Computed values

crystal	space group	theory	remark	CBM effective mass [m₀]
Rb₂SnH₆	P3̄m1, No. 164	LDA	-	0.37
RbNaBr₂	R3̄m, No. 166	LDA	-	0.31
SnPbSi₂O₈	P2/m, No. 10	N12	-	0.28
Cs₄TlI₅	I4, No. 79	r²SCAN	doubtful	0.66
ZnSc₄As₄S	R3m, No. 160	r2SCAN+rVV10	-	3.39
LaNiSb	F4̄3m, No. 216	r²SCAN	-	0.59
LiSr₂AsO	P4/mmm, No. 123	r2SCAN+rVV10	doubtful: the gap is so narrow that the bands may be inverted	0.19
La₂GeCN₄F₂	C2/m, No. 12	EV93	-	1.07
Sc₃InAlN₅	R3m, No. 160	PBEsol	-	0.45
RbInSnBr6	P312	r²SCAN	-	0.93
Mg₃CdO₄	R3̄m, No. 166	PBEsol+D3(BJ)+U	-	0.35
CuGa₃P₂Se₂	P4̄m2, No. 115	r²SCAN	-	0.11
InGaAl₆N₈	P3m1, No. 156	r2SCAN+SOC	-	0.43
Co2SbAsSe2	P21	r2SCAN+rVV10	-	1.60
zinc metavanadate	Amm2, No. 38	LDA+U	-	1.56
Cu2ZnI4	I-42m	GFN1-xTB (tight binding)	-	0.42